Computed values

compound & space group & system & functional & theoretical band gap [eV] \\
\hline
Pt2Ni3Ge2Si3 & P3m1 & under 3 GPa pressure & SCAN & 0.00 \\